## helvine (Be3Mn4Si3O12S)
HSE results
remark: not the ground state
Hill-averaged shear modulus GH: 49.32 GPa
Young's modulus (Voigt–Reuss–Hill average): 130.6 GPa
stiffness matrix element C11: 177.8 GPa
stiffness matrix element C12: 96.95 GPa
stiffness matrix element C44: 56.34 GPa
maximum spin magnetic moment on a single atom: 4.331 μB

## trigonal Ti8Al2CN5 (P-3m1)
MACE-MPA-0 (machine-learned potential) results
Hill-averaged shear modulus GH: 143.7 GPa
Young's modulus (Voigt–Reuss–Hill average): 349.7 GPa
stiffness matrix element C11: 395.8 GPa
stiffness matrix element C12: 105.8 GPa
stiffness matrix element C13: 118.3 GPa
stiffness matrix element C33: 377.1 GPa

## triclinic Bi3Sb3Se4S2Te3 (P1)
PET-OMat-S+D3(BJ) (machine-learned potential) results
Hill-averaged shear modulus GH: 17.44 GPa
Young's modulus (Voigt–Reuss–Hill average): 44.73 GPa
max. Γ phonon freq. (computed cell): 219.9 cm⁻¹
mixing enthalpy with respect to P-1 Bi6Se4S2Te3 and P-1 Sb6Se4S2Te3: -1.976 meV/atom
ν_VRH: 0.282

## triclinic MgZn5Ge3O12 (P1)
rigid-ion Morse (force field) results
Hill-averaged shear modulus GH: 31.72 GPa
Young's modulus (Voigt–Reuss–Hill average): 87.58 GPa
max. Γ phonon freq. (computed cell): 883.2 cm⁻¹
mixing enthalpy with respect to R-3 Zn2GeO4 and R-3 Mg2GeO4: 0.064 meV/atom
ν_VRH: 0.381
longitudinal wave speed cL in a polycrystal: 6.025 km/s